Formula, Space group, System, Method, Remark, Result
YNi3Ga2, P6/mmm, -, DFT (r2SCAN), without LO-TO splitting, highest Γ-point phonon frequency 291 cm-1
RuIrF6, R-3, -, DFT (r2SCAN), -, lattice vibrational free energy at 50 K 59 meV atom⁻¹; lattice vibrational free energy at 100 K 57 meV atom⁻¹; lattice vibrational free energy at 200 K 47 meV atom⁻¹; lattice vibrational free energy at 298 K 29 meV atom⁻¹; lattice vibrational free energy at 600 K -65 meV atom⁻¹; lattice vibrational free energy at 1000 K -245 meV atom⁻¹
Cd4Te3Se, P-43m, conduction-band electrons, HSE06 + SOC, -, thermopower S with 1e+18 carriers/cm³ at 300 K -206 μV K⁻¹; thermopower S with 1e+19 carriers/cm³ at 300 K -68 μV K⁻¹
SrBON, P21/c, T = 300 K, DFT (r2SCAN), -, ω at 50% κph accumulation (100 nm grains) 62 cm-1; ω at 90% κph accumulation (100 nm grains) 164 cm-1
half-Heusler NiScSb, -, -, DFT (r2SCAN), signs depend on the cell's orientation, piezoelectric coefficient e14 0.04 C/m2
Sr3LaP3, P213, at 600 K, r2SCAN+rVV10, -, cubic force at classical thermal amplitudes (% of harmonic) 23; four-phonon percentage of the total scattering rate of heat-carrying phonons 13; percentage contribution of tunneling to thermal conductivity 28
Rb2TeSe2, Cmc21, -, HSE06 + SOC, -, thermopower of the undoped material at 900 K assuming DOS-proportional scattering -776 μV K⁻¹
Zn2CdSe3, Cc, -, DFT (r2SCAN), -, Kurtz–Perry effective second-harmonic generation coefficient dKP 21.4 pm/V; maximum SHG coefficient d for parallel pump and harmonic polarizations 29.6 pm/V; Miller's delta 0.131 pm/V